Calculations on the fluorine interstitial in monoclinic hafnium oxide [P21/c, #14] (q = -1) with DFT-r2SCAN yield a Bader charge on a single O atom at 4.2 Å from the defect centre of -1.35 e, a Bader charge on a single Hf atom at 4.4 Å from the defect centre of 2.64 e and a Bader charge on a single O atom at 4.6 Å from the defect centre of -1.27 e.
With rev-vdW-DF2, we obtain for the O in-diffusion saddle point for the mixed Al–Ni termination of NiAl(110) (1.4 O atoms per nm², between the lowest-energy site up to 2.15 Å below the surface and the lowest-energy site 2.15–4.3 Å below it) a q_Bader(O) of -1.59 e.
With DFT-r2SCAN, we obtain for a vacancy of O in monoclinic ZrO2 [P21/c] (charge +2, on the O site with 3 Zr at 2.05 to 2.16 Å) a Bader charge on a single O atom at 3.3 Å from the defect centre of -1.36 e, a Bader charge on a single Zr atom at 3.6 Å from the defect centre of 2.66 e, a mean Bader charge on 2 O atoms at 3.7 Å from the defect centre of -1.35 e, a Bader charge on a single O atom at 4.1 Å from the defect centre of -1.33 e, a mean Bader charge on 2 O atoms at 4.3 Å from the defect centre of -1.34 e and a Bader charge on a single Zr atom at 4.3 Å from the defect centre of 2.66 e.
With r²SCAN on r²SCAN+rVV10 geometries, we obtain for an O atom (in C2H7HfO2S; bonded to C and Hf; one of 2 alike) of the adsorbed product of the step O-Hf(OMe)3* + H2S → O-Hf(OMe)2(SH)* + MeOH (earlier: Hf(OMe)4 monomer binds at O-H and loses OMe as MeOH) on silanol-terminated SiO2 (α-cristobalite, (101) face) with 4.9 single ≡Si–OH sites per nm² (adsorbate coverage of 0.61 per nm²) (remark: the product may have lower forms) a Bader charge on O in the ground state of -1.21 e, a net Bader charge of the core-ionized oxygen atom, core-hole charge included of -0.70 e, an extra electrons in the adsorbate's Bader volumes with the core hole relative to the ground state (overestimate of charge transfer) of 0.14 and a range of initial-state O 1s core-level shifts among like atoms (max − min) of 0.05 eV.
Calculations on a surface O atom (bonded to H and 2 Al; donating an H bond to O; 2.6 Å below the adsorbate-free surface's top heavy atom) beside intact adsorbed SiMeCl3 on a-Al2O3 with OH coverage of 7.2 nm⁻² (adsorbate coverage of 0.90 per nm²) with r²SCAN on r²SCAN+rVV10 geometries (remark: one small patch, and a learned potential made the glass; the surface is metastable, as it has a lower form; at best metastable, as a reacted form is lower; a bond of the surface opens) yield a Bader charge on O in the ground state of -1.57 e and a net Bader charge of the core-ionized oxygen atom, core-hole charge included of -0.94 e.
Calculations on interstitial H in rhombohedral LaAlO3 [R-3c] (charge -1, atom: O with 2 Al at 1.92 Å and 4 La at 2.45 to 2.95 Å, 2.1 Å from the defect) with DFT-r2SCAN yield a ground-state Bader charge of O of -1.53 e and a shift in the QTAIM atomic charge of O from its value in the defect-free crystal of 0.02 e.
Calculations on a sulfur-for-oxygen substitution in β-gallium oxide (charge +2, on the O site with 3 Ga at 1.84 to 1.94 Å, atom: O with 1 S at 1.69 Å and 2 Ga at 1.95 to 2.19 Å, 1.7 Å from the defect) with DFT-r2SCAN yield a ground-state Bader charge of O of -1.17 e and a shift in the QTAIM atomic charge of O from its value in the defect-free crystal of 0.13 e.
With r²SCAN on r²SCAN+rVV10 geometries, we obtain for an O atom (bonded to 2 Si of the surface) of reacted N2O (split into N2 (with no bond to the surface) and O (on Si)) on clean Si(100)-p(2×2) surface with asymmetric dimers (adsorbate coverage of 0.85 per nm²) (remark: other products may be lower) a Bader charge on O in the ground state of -1.63 e, a net Bader charge of the core-ionized oxygen atom, core-hole charge included of -0.98 e and an extra electrons in the adsorbate's Bader volumes with the core hole relative to the ground state (overestimate of charge transfer) of 0.33.
With DFT-r2SCAN, we obtain for a vacancy of O in cubic Sc2O3 [Ia-3] (charge +2) a mean Bader charge on 2 O atoms at 3.5 Å from the defect centre of -1.38 e, a Bader charge on a single Sc atom at 3.7 Å from the defect centre of 2.08 e, a Bader charge on a single O atom at 4.1 Å from the defect centre of -1.35 e, a Bader charge on a single O atom at 4.2 Å from the defect centre of -1.35 e and a mean Bader charge on 2 O atoms at 4.3 Å from the defect centre of -1.35 e.
Calculations on a complex of the zirconium vacancy and a fluorine-for-oxygen substitution in HZO (HfZrO4) [Pc, #7] (polar orthorhombic phase, Hf and Zr in alternate (001) planes, charge -3, on the O site with 2 Zr at 2.04 to 2.16 Å and 1 Hf at 2.13 Å, atom: O with 2 Hf at 2.06 to 2.08 Å and 1 Zr at 2.12 Å, 2.3 Å from the defect) with DFT-r2SCAN yield a ground-state Bader charge of O of -1.26 e and a shift in the QTAIM atomic charge of O from its value in the defect-free crystal of 0.08 e.
Calculations on Hg on In's site in bixbyite In2O3 [Ia-3] (charge +1, on the In site with 6 O at 2.13 to 2.23 Å) with DFT-r2SCAN yield a mean Bader charge on 2 O atoms at 4.6 Å from the defect centre of -1.27 e.
With DFT-r2SCAN, we obtain for a native zinc interstitial in IGZO (InGaZnO4) [P2/m, #10] (Ga and Zn ordered in rows, charge +2, on the In site with 6 O at 2.17 to 2.23 Å, atom: O with 2 Zn at 1.94 to 2.13 Å and 2 In at 2.19 Å, 1.9 Å from the defect) (remark: metastable, as the same atoms form a lower defect) a ground-state Bader charge of O of -1.27 e and a shift in the QTAIM atomic charge of O from its value in the defect-free crystal of 0.01 e.
With DFT-r2SCAN, we obtain for a vacancy of O in MgO [Fm-3m] (charge +2, atom: O with 6 Mg at 2.06 to 2.19 Å, 2.9 Å from the defect) a ground-state Bader charge of O of -1.67 e and a shift in the QTAIM atomic charge of O from its value in the defect-free crystal of 0.00 e.
Calculations on a surface O atom (bonded to H and 2 La, and to Hf of the adsorbate; level with the adsorbate-free surface's top heavy atom) beside the adsorbed product of the step O-H* + O-Hf(NMe2)3* → (O)2Hf(NMe2)2* + HNMe2 (earlier: Hf(NMe2)4 binds at O-H and loses NMe2 as HNMe2) on hydroxylated hexagonal La2O3(0001), with 10.0 OH per nm² (coverage 0.83 per nm²) with r²SCAN on r²SCAN+rVV10 geometries (remark: one of several forms of this termination; the surface is metastable, as it has a lower form; the product may have lower forms) yield a Bader charge on O in the ground state of -1.36 e.
With r²SCAN on r²SCAN+rVV10 geometries, we obtain for an O atom (in CHO2; bonded to H and C) of reacted HCOOH (split into CHO2 (on Rh) and H (on Rh)) on pristine rhodium (111) substrate (adsorbate coverage of 1.01 per nm²) (remark: other products may be lower) a Bader charge on O in the ground state of -1.21 e, a net Bader charge of the core-ionized oxygen atom, core-hole charge included of -0.86 e and an extra electrons in the adsorbate's Bader volumes with the core hole relative to the ground state (overestimate of charge transfer) of 0.67.
Calculations on an O atom (bonded to C; one of 6 alike) of intact adsorbed dicobalt hexacarbonyl tert-butylacetylene on Ir(111), with a quarter layer of O in fcc hollows (2×2) (coverage 0.98 per nm²) with r²SCAN on r²SCAN+rVV10 geometries (remark: at best metastable, as a reacted form is lower) yield a Bader charge on O in the ground state of -1.14 e and a range of initial-state O 1s core-level shifts among like atoms (max − min) of 0.43 eV.
Calculations on the silicon vacancy in zircon-type hafnium silicate (charge -4, atom: O with 2 Hf at 1.93 to 1.97 Å, 1.7 Å from the defect) with DFT-r2SCAN yield a ground-state Bader charge of O of -1.18 e and a shift in the QTAIM atomic charge of O from its value in the defect-free crystal of 0.30 e.
Calculations on an indium-for-tin substitution in rutile tin dioxide (charge -1, atom: O with 2 Sn at 2.01 to 2.03 Å and 1 In at 2.15 Å, 2.1 Å from the defect) with DFT-r2SCAN yield a ground-state Bader charge of O of -1.29 e and a shift in the QTAIM atomic charge of O from its value in the defect-free crystal of 0.00 e.
Calculations on an O atom (bonded to 2 Zr at 1.91 to 2.00 Å with an angle of 160°; 4.3 Å into the amorphous ZrO2 from the electrode's outer plane) in a stack of TiN(001)/a-ZrO2/TiN(001) (+5.2 O/nm²) with DFT-r2SCAN (remark: one small model of the interface) yield a Bader charge on O in the ground state of -1.23 e and an occupancy gain of the atom carrying the core hole (states within about ±1 eV of EF) of 0.00.
Calculations on an O atom (bonded to 3 Hf at 2.04 to 2.13 Å; 2.6 Å from the defect's centre; 4.3 Å into the monoclinic HfO2(010) from the electrode's outer plane) at F on O's site (2.1 Å into the monoclinic HfO2(010) from the electrode's outer plane) in a stack of monoclinic HfO2(010) between TiN(001) electrodes with DFT-r2SCAN (remark: one small model of the interface; the stack has a lower, rebuilt form; includes a wider rearrangement of the stack; atoms move off their sites) yield a Bader charge on O in the ground state of -1.32 e and an occupancy gain of the atom carrying the core hole (states within about ±1 eV of EF) of 0.01.
Calculations on an O atom (bonded to S) of intact adsorbed MeSO3H on clean TiN(100) (adsorbate coverage of 0.86 per nm²) with r²SCAN on r²SCAN+rVV10 geometries (remark: at best metastable, as a reacted form is lower; the hole is probably overscreened in this small cell; a charge-transfer final state, so the main line may lie higher) yield a net Bader charge of the core-ionized oxygen atom, core-hole charge included of -0.83 e and an extra electrons in the adsorbate's Bader volumes with the core hole relative to the ground state (overestimate of charge transfer) of 0.80.
Calculations on O migration by the interstitial mechanism in Ni2Si [Pnma] (at the highest saddle for diffusion along [010], O next to 1 Si and 2 Ni) with DFT-r2SCAN yield an O Bader charge of -1.38 e and a V_Bader(O) of 8.8 Å^3.
Calculations on a surface O atom (bonded to Ti, and to Hf of the adsorbate; 0.2 Å below the adsorbate-free surface's top heavy atom) beside the adsorbed product of the step O-H* + HfCl4 → O-HfCl3* + HCl on hydroxylated anatase TiO2(001) surface (4.7 terminal OH/nm²) (adsorbate coverage of 0.78 per nm²) with r²SCAN on r²SCAN+rVV10 geometries (remark: the real surface's full reconstruction is left out; the product may have lower forms) yield a Bader charge on O in the ground state of -1.13 e and a net Bader charge of the core-ionized oxygen atom, core-hole charge included of -0.70 e.
With DFT-r2SCAN, we obtain for an O atom (bonded to 2 Al at 1.76 to 1.79 Å and 1 Ti at 2.18 Å; 2.1 Å into the amorphous Al2O3 from the electrode's outer plane) in a stack of amorphous Al2O3 between TiN(001) electrodes (remark: one small model of the interface; the stack has a lower, rebuilt form) a Bader charge on O in the ground state of -1.64 e and an occupancy gain of the atom carrying the core hole (states within about ±1 eV of EF) of -0.01.
With DFT-r2SCAN, we obtain for an O atom (bonded to 3 Hf at 2.01 to 2.14 Å; 5.0 Å into the amorphous HfO2 from the electrode's outer plane) in a stack of Ru(0001)/a-HfO2/Ru(0001) (remark: one small model of the interface; the stack has a lower, rebuilt form) a Bader charge on O in the ground state of -1.33 e and an occupancy gain of the atom carrying the core hole (states within about ±1 eV of EF) of 0.00.
With r²SCAN on r²SCAN+rVV10 geometries, we obtain for a surface O atom (bonded to Zn, and to Hf of the adsorbate; accepting an H bond from O; 0.5 Å above the adsorbate-free surface's top heavy atom) beside the adsorbed product of the step O-H* + Hf(NMe2)4 → O-Hf(NMe2)3* + HNMe2 on hydroxylated wurtzite ZnO(0001) (5.6 bridging OH/nm²) (adsorbate coverage of 0.92 per nm²) (remark: the slab has an unscreened polarization field; the product may have lower forms) a Bader charge on O in the ground state of -1.22 e and a net Bader charge of the core-ionized oxygen atom, core-hole charge included of -0.74 e.
With r²SCAN on r²SCAN+rVV10 geometries, we obtain for an O atom (bonded to C and Zr; one of 4 alike) of gaseous tetraethoxozirconium (Zr(OEt)4) (free gas-phase molecule) a Bader charge on O in the ground state of -1.26 e and a net Bader charge of the core-ionized oxygen atom, core-hole charge included of -0.72 e.
With r²SCAN on r²SCAN+rVV10 geometries, we obtain for an O atom (bonded to 2 Si of the surface) of reacted O3 (split into O (on Si) and O2 (on Ge and Si)) on Si0.5Ge0.5(100)-(2×1) with the dangling bond of every dimer atom saturated by one H (adsorbate coverage of 0.82 per nm²) (remark: one random arrangement of the alloy; other products may be lower) a Bader charge on O in the ground state of -1.62 e, a net Bader charge of the core-ionized oxygen atom, core-hole charge included of -0.96 e and an extra electrons in the adsorbate's Bader volumes with the core hole relative to the ground state (overestimate of charge transfer) of 0.31.
With r²SCAN on r²SCAN+rVV10 geometries, we obtain for an O atom (in CO; bonded to C; accepting an H bond from N) of reacted CO (turned into CH2NO (with NH2 from the slab, on Si)) on β-Si3N4(0001) with 6.0 NH2 and 6.0 NH per nm² (coverage 0.67 per nm²) (remark: other products may be lower) a Bader charge on O in the ground state of -1.22 e.
Calculations on an O atom (bonded to 3 Mo of the surface) of reacted N2O (split into N2 (on Mo) and O (on Mo)) on pristine molybdenum (110) substrate (adsorbate coverage of 0.89 per nm²) with r²SCAN on r²SCAN+rVV10 geometries (remark: other products may be lower) yield a Bader charge on O in the ground state of -1.09 e, a net Bader charge of the core-ionized oxygen atom, core-hole charge included of -0.76 e and an extra electrons in the adsorbate's Bader volumes with the core hole relative to the ground state (overestimate of charge transfer) of 0.68.